Simulation summary

When Y<sub>2</sub>Ga<sub>2</sub>AlSb<sub>5</sub> (R3m) is calculated with DFT-PBEsol, the computed smallest direct gap is 0.376 eV.
When TiV<sub>2</sub>C<sub>2</sub> (R-3m) is calculated with DFT-PBEsol, the volume is 10.4 Å³ per atom.
We ran DFT-PBEsol on MoCo3 (Pmmn) and found that its density is 10.16 g/cm³, its mean distance to the nearest neighbour is 2.472 Å, its lattice constant a is 4.026 Å, its lattice constant b is 5.043 Å, its lattice constant c is 4.393 Å and its mean distance from the Co site to its 12 nearest neighbours is 2.505 Å.
When LaScNiCu (Amm2) is calculated with DFT (LDA) (remark: doubtful), the mean Fermi velocity is 2.866 10⁵ m/s.
When AgAlSSe (I2<sub>1</sub>2<sub>1</sub>2<sub>1</sub>) is calculated with optB88-vdW, the volume is 23.1 Å³ per atom.
We ran DFT-r2SCAN on GaAl<sub>3</sub>N<sub>3</sub>P (Amm2) and found that its volume is 12.7 Å³ per atom.
We ran DFT (LDA) on AgAlTe<sub>2</sub> (silver aluminium telluride) (Pmn2<sub>1</sub>) ((100) in-plane biaxial strain of +0.8%) and found that its density of states within about 0.2 eV of the Fermi level is 0.030 states/eV per atom, its energy relative to the unstrained cell is 0.855 meV/atom and its mean in-plane stress, positive in tension is 0.597 GPa.
When SrAg<sub>5</sub> (P6/mmm) is calculated with DFT-PBEsol (remark: without LO-TO splitting), the top optical phonon is 199 cm⁻¹.
We ran DFT-PBEsol on YLuZnIn (I4/mmm) and found that its density of states within about 0.4 eV of the Fermi level is 0.633 states/eV per atom, its shear modulus (Hill average) is 38.27 GPa, its Young's modulus (Hill average) is 97.03 GPa, its highest zone-centre vibration of the computed cell is 174.4 cm⁻¹, its energy of mixing from Y2ZnIn and Lu2ZnIn in the P4/mmm structure is 0.797 meV/atom and its Poisson's ratio (Hill average) is 0.268.
We ran EAM (force field) on TaW<sub>3</sub> (Immm) ((001) in-plane biaxial strain of -2%) and found that its lowest optical phonon at the zone centre (negative if imaginary) is 116.7 cm⁻¹.
When HfTiGa2Sb2 (Imma) is calculated with PET-OMat-S (machine-learned potential), the energy of formation is -0.31 eV per atom.
We ran DFT-r2SCAN on AuCu<sub>4</sub>Ag (F-43m) and found that its volume is 13.5 Å³ per atom.
When HgZn<sub>3</sub>S<sub>2</sub>Te<sub>2</sub> (P3m1) is calculated with DFT-r2SCAN, the lattice constant a is 4.123 Å, the lattice constant c is 13.83 Å, the density is 5.838 g/cm³ and the mean distance to the nearest neighbour is 2.475 Å.
When BeAl2Te3Se (P1) is calculated with DFT-r2SCAN, the mean electron mass is 0.36 electron masses.
When CaS3 (Aea2) is calculated with DD-RSH-CAM, the computed smallest direct gap is 2.445 eV.
We ran DFT-r2SCAN on Mn<sub>2</sub>Co (P-3m1) and found that its density of states within about 0.2 eV of the Fermi level is 0.958 states/eV per atom, its spin polarisation near the Fermi level is 20.35 % and its largest spin moment on one atom is 3.773 μB.